DFT results

crystal; space group; functional; remark; formation energy from the elements [eV per atom]
Mg2B3; C2/m; MACE-MPA-0 (machine-learned potential); -; 0.53
HfCuAl; Immm; HSE06; doubtful: it includes the strain energy of another functional's geometry; -0.31
Cd5OTe4; I-4m2; r2SCAN; -; -0.60
NaAlP2S6; C2; LDA; -; -0.75
Sc6CoNi3Zn2; I4mm; LDA; doubtful: it includes the strain energy of another functional's geometry; -0.46
AgGa7; Fm-3m; HSE06; -; 0.05
AuAlS2; Pccm; LDA; -; -0.74
FrKF2; R-3m; r2SCAN+D3(BJ); -; -2.86
Y2NiCu; Amm2; SCAN+rVV10; -; -0.38
ordered Zn0.5Cd0.5S0.25Te0.75; C2; r2SCAN; -; -0.62
ordered Mg0.25Zn0.25Hg0.5S; Cm; LDA; doubtful: it includes the strain energy of another functional's geometry; -0.77
ordered YSBr0.5I0.5; Pmm2; r2SCAN+D3(BJ); -; -2.36